Computed values

Within r²SCAN with a full core hole, the O atom (of those within 4 Å) whose 1s level changes most at an O vacancy (charge 0) in non-crystalline Ga-Zn oxide of metal composition Ga:Zn = 1:5 (remark: such values missed their lab check; a learned potential made the glass; some sites include a lasting rearrangement of the glass) is found to have a mean O K-edge absorption centroid energy of the 8 O atoms bonded to 1 Ga and 2 Zn (window 528–548 eV, broadening 1 eV, energy scale calibrated to the measured peak of ZnO) of 538.72 eV, a mean O K-edge absorption centroid energy of the 6 O atoms bonded to 1 Ga and 3 Zn (window 528–548 eV, broadening 1 eV, energy scale calibrated to the measured peak of ZnO) of 538.69 eV, a center of gravity of the O K-edge absorption from 528 to 548 eV (mean of the 3 sites coordinated to 3 Zn, 1 eV broadening, energy scale calibrated to the measured ZnO peak) of 538.70 eV, a center of gravity of the O K-edge absorption from 528 to 548 eV (mean of the 9 sites coordinated to 4 Zn, 1 eV broadening, energy scale calibrated to the measured ZnO peak) of 538.73 eV, an E_onset(defect) − E_onset(defect-free) for the O K edge of the same atom, averaged over 28 sites of -0.29 eV and a defect-induced shift of the O K-edge XAS onset for the same atom (lowest of 28 sites) of -0.61 eV.

A hydroxyl's O at interstitial H (charge +1) in melt-quenched amorphous InGaZnO₄ (quench rate 3 K/ps) was studied in LAK with a full core hole on r²SCAN geometries (remark: such values missed their lab check; a learned potential made the glass; some sites include a lasting rearrangement of the glass), where its highest of 33 site-resolved oxygen K-edge absorption centroids (taken from 528 to 548 eV, spectra broadened by 1 eV and calibrated to the experimental ZnO peak) equals 540.03 eV, its 1σ(E_centroid) for O K-edge XAS over 33 sites equals 0.28 eV, its center of gravity of the O K-edge absorption from 528 to 548 eV (mean of the 3 sites coordinated to 2 In, 1 eV broadening, energy scale calibrated to the measured ZnO peak) equals 539.26 eV, its mean O K-edge absorption centroid energy of the 5 O atoms bonded to 2 In and 1 Zn (window 528–548 eV, broadening 1 eV, energy scale calibrated to the measured peak of ZnO) equals 539.15 eV, its mean O K-edge absorption centroid energy of the 4 O atoms bonded to 1 In and 1 Ga (window 528–548 eV, broadening 1 eV, energy scale calibrated to the measured peak of ZnO) equals 539.62 eV and its site-averaged O K-edge XANES centroid for O coordinated by 1 In + 1 Ga + 1 Zn (3 sites, range 528–548 eV, broadening 1 eV, aligned to the experimental ZnO peak) equals 539.30 eV.

Within LAK with a full core hole on r²SCAN geometries, the O atom (of those within 4 Å) whose 1s level changes most at an O vacancy (charge +2) in non-crystalline In-Zn oxide of metal composition In:Zn = 1:5 (remark: such values missed their lab check; a learned potential made the glass; some sites aren't minima in HSE06; some sites include a lasting rearrangement of the glass) is found to have a mean O K-edge absorption centroid energy of the 11 O atoms bonded to 1 In and 3 Zn (window 528–548 eV, broadening 1 eV, energy scale calibrated to the measured peak of ZnO) of 538.45 eV, a center of gravity of the O K-edge absorption from 528 to 548 eV (mean of the 9 sites coordinated to 4 Zn, 1 eV broadening, energy scale calibrated to the measured ZnO peak) of 538.54 eV, an E_onset(defect) − E_onset(defect-free) for the O K edge of the same atom, averaged over 25 sites of -0.16 eV, a defect-induced shift of the O K-edge XAS onset for the same atom (lowest of 25 sites) of -1.86 eV, an edge-onset shift ΔE in the O K-edge absorption spectrum versus the same atom in the defect-free host, highest of 25 sites of 0.48 eV and a 1σ scatter of the energy shift of the O K-edge XAS onset over 25 sites of 0.45 eV.

The O atom (of those within 4 Å) whose 1s level changes most at an O vacancy (charge +2) in non-crystalline In-Ga oxide of metal composition In:Ga = 1:5 was studied in r²SCAN with a full core hole (remark: such values missed their lab check; a learned potential made the glass; some sites aren't minima in HSE06; most sites include a lasting rearrangement of the glass), where its center of gravity of the O K-edge absorption from 528 to 548 eV (mean of the 4 sites coordinated to 2 Ga, 1 eV broadening, energy scale calibrated to the measured ZnO peak) equals 538.47 eV, its center of gravity of the O K-edge absorption from 528 to 548 eV (mean of the 20 sites coordinated to 3 Ga, 1 eV broadening, energy scale calibrated to the measured ZnO peak) equals 538.67 eV, its mean O K-edge absorption centroid energy of the 4 O atoms bonded to 2 In and 2 Ga (window 528–548 eV, broadening 1 eV, energy scale calibrated to the measured peak of ZnO) equals 538.47 eV, its mean O K-edge absorption centroid energy of the 6 O atoms bonded to 1 In and 2 Ga (window 528–548 eV, broadening 1 eV, energy scale calibrated to the measured peak of ZnO) equals 538.65 eV, its E_onset(defect) − E_onset(defect-free) for the O K edge of the same atom, averaged over 38 sites equals -0.07 eV and its defect-induced shift of the O K-edge XAS onset for the same atom (lowest of 38 sites) equals -2.02 eV.